- otherwise H-terminated Ge(110), reaction GeCl3* + H* → GeCl2* + HCl(g) (elimination from an adsorbed fragment; the group's Cl leaves with the other site's H) at two bonded surface atoms (Ge-GeCl3 and Ge-H), 1.36 nm² surface cell: RPBE//r²SCAN+rVV10 (remark: not checked against measurements) forward activation energy 1.53 eV, activation energy of the reverse reaction starting from the adsorbed products 0.08 eV, effective energy barrier including the desorption step (largest climb from any state to any later state) 1.53 eV
- magnesium-doped HfO2 in the polar Pca2_1 phase, Mg on 3.12% of cation sites with compensating V_O on 1.56% of O sites, (001) film, equibiaxial strain +2%, one SQS realization, cell contents Hf31MgO63: LDA (remark: not checked against measurements) calculated band-gap energy (counting any defect levels) 3.70 eV
- third intermediate in the aqueous cleavage of the Si-Si bond of Si(SiH3)F2-SiH3 (a cluster model of silicon) by F⁻, 6 further explicit waters, etchant at 1 mol/L, associative path; at this point: with the bond broken and a new group on the center: B3LYP-D4/C-PCM length of the Si–Si bond to the leaving group 5.282 Å, Si–O distance to the incoming group 1.679 Å, ∠(new ligand–central atom–leaving group) 68 degrees
- thermal ALD of Ir on Ir(111) from Ir(CH2CHCHCH2)Cp, then CH3CH2I, then H2, doses: 10 Pa for 2 s then 100 Pa for 10 s then 100 Pa for 10 s, with 5 s purges: a mean-field microkinetic model on optB88-vdW//rev-vdW-DF2 (worse than guessing on published processes) (remark: this model missed its lab check; the model has no sink for the precursor's carbon, so any that stays limits growth; no growth of Ir; that may be false, as this functional puts deposition too far uphill) net Ir gain per ALD cycle at a substrate temperature of 100 °C 0.00 atoms/nm²
- a-GaZnO (Ga:Zn = 1:1), O atom (bonded to 1 Ga and 2 Zn; 3.74 Å from the defect) at interstitial H (charge -1; as H on metal; nearest metals Ga at 1.5 Å, Zn at 2.1 Å, Ga at 2.7 Å, Zn at 2.9 Å and Ga at 3.1 Å): LAK on r²SCAN geometries (remark: such values missed their lab check; a learned potential made the glass; usually not the lowest form at this charge; includes a lasting rearrangement of the glass) ¹⁷O quadrupolar coupling constant C_Q 4.58 MHz
- homogeneous gas-phase protolytic reaction between SiCl3CH3 and HCl producing SiCl4 and CH4: ωB97X-D3(BJ) entropy of the singlet transition state relative to the separated reactants at 298 K and 1 bar -147.7 J/(mol K), ΔE_ZPE (singlet TS minus separated reactants) 1.8 kJ/mol
- amorphous HfO2 on amorphous InGaZn4O7, O atom (bonded to 2 Zn at 1.95 to 1.97 Å and 1 Hf at 2.06 Å; 3.1 Å from the defect's centre; 0.5 Å into the amorphous InGaZn4O7 from the interface) at an O vacancy (charge 0; 2.7 Å into the amorphous InGaZn4O7 from the interface) in a stack: HSE06 ΔSCF (remark: atoms' shifts narrowly missed their lab check; one small model of the interface) O 1s core-level shift (CLS) referenced to the same atom in the defect-free cell 0.04 eV
- bixbyite In2O3 (#206), Tc incorporated on the In sublattice, charge +1, spin 3/2, on the In site with 6 O at a mean 2.18 Å, about S6 symmetry, nucleus: O with 4 In at 2.12 to 2.23 Å, 4.08 Å from the atom with the most spin, mean of 6 alike: PBEsol on HSE06 geometries ¹⁷O isotropic hyperfine coupling constant -3.84 MHz, ¹⁷O anisotropic hfi parameter (A∥ − a)/2 -0.41 MHz, quadrupolar coupling constant χ of oxygen-17 -1.29 MHz, spin density integrated over the atom's Voronoi cell 0.017 electrons